{"compound": "Sn5Ca", "space_group": "Immm", "method": "DFT-r2SCAN", "L* (CIELAB colour)": 90, "CIELAB a* (+ red, − green)": 1, "CIELAB b*": -1, "chroma C*": 1}